| formula | space group | system | functional | remark | result | expt. |
|---|---|---|---|---|---|---|
| AlGeP | #160 | - | DFT (PBEsol) | - | electron effective mass 0.27 m_0 | - |
| Sb2Se2Te | R3m | -1% uniaxial strain along [0001] | r²SCAN+D3(BJ) | - | strain averaged over the two transverse directions 0.192 % | - |
| Sn2SiGe5 | #8 | +3% biaxial strain in the (001) plane, other dimensions held | DFT (r2SCAN) | - | mean nearest-neighbor separation 2.529 angstrom; shortest bond length from Sn to its first coordination sphere 2.662 angstrom; first-shell Sn bond distance (max.) 2.697 angstrom | - |
| RbPBr6 | C2/m | - | DFT (LDA) | without LO-TO splitting | ω_max(Γ) 360 1/cm | - |
| Sc4As3S | #65 | +1% biaxial strain in the (001) plane | DFT (LDA) | - | volume 19 Å3/atom | - |
| RaSrF2 | R-3m | - | DFT (r2SCAN) | without LO-TO splitting | ω_max(Γ) 281 1/cm | - |
| SiH3Cl | Cmc21 | at 4 GPa | rVV10 | without LO-TO splitting | ω_max(Γ) 2309 1/cm | - |
| LiAgP2 | C2/m | - | DFT (r2SCAN) | - | volume 19 Å3/atom | - |
| α-magnesium sulphate | - | at 7.5 GPa | hybrid DFT (HSE06) | - | calculated lowest direct band-gap energy E_dir 8.486 eV | - |
| L12 Ni3Sn | #221 | +1.6% uniaxial strain along [001] | hybrid DFT (HSE06) | - | lowest optical phonon frequency at Γ (imaginary shown as negative) 137.1 1/cm | - |
| CaCu2SiS4 | #121 | - | DFT (r2SCAN) | - | volume 20 Å3/atom | - |
| PdRhIn2 | #123 | - | DFT (PBEsol) | - | volume 17 Å3/atom | - |
| pyrite-type GeN2 | Pa-3 | at 20 GPa | SevenNet-l3i5 (machine-learned potential) | - | volume 8 Å3/atom | - |
| Pt2CuZn | #123 | - | DFT (PBEsol) | - | Debye temperature from elastic wave velocities 291.1 K | - |
| InGaP2 | #65 | - | r²SCAN+D3(BJ) | - | lowest optical phonon frequency at Γ (imaginary shown as negative) 19.86 1/cm; average electronic part of the relative permittivity 8.899; long-wavelength refractive index n∞ averaged over polarisation directions 2.983 | - |
| LuInC3N6 | #161 | - | DFT (r2SCAN) | - | electron effective mass 0.88 m_0 | - |
| BeAg2TiS4 | I-42m | - | DFT (LDA) | - | bulk elastic modulus 85 GPa | - |
| Sr3Bi2 | R-3 | - | DFT (r2SCAN) | without LO-TO splitting | ω_max(Γ) 139 1/cm | - |
| Cs2SeSO5 | #1 | - | DFT (r2SCAN) | - | Hill-averaged shear modulus GH 4.95 GPa; Young's modulus (Voigt–Reuss–Hill average) 13.35 GPa; maximum zone-centre vibrational frequency of the computational cell 1108 1/cm; ν (Hill average) 0.348; polycrystalline longitudinal sound velocity 2.471 km/s; S-wave velocity of the polycrystalline material 1.192 km/s | - |
| Ge3Sn6C | #160 | - | BEEF-vdW | - | electronic density of states near the Fermi level (within about 0.2 eV) 0.137 states/eV per atom | - |
| zinc-blende MgSe | F-43m | +3% biaxial strain in the (001) plane | HSE06+BSE | - | RI at 589 nm (incl. excitons) 2.470 | unstrained MgSe (rock salt, Fm-3m): refractive index = 2.44 (at 589 nm) |
| CaRuPdIn | F-43m | - | hybrid DFT (HSE06) | - | calculated VBM–CBM gap 0.0 eV | - |
| Zr5TiSn2 | #139 | +4.5% shear strain between [001] and [110] | HSE12s | - | lowest optical phonon frequency at Γ (imaginary shown as negative) 30.08 1/cm | - |
| VTlF3 | #221 | - | AM05 | - | net magnetic moment μ 0.0 μB/atom | - |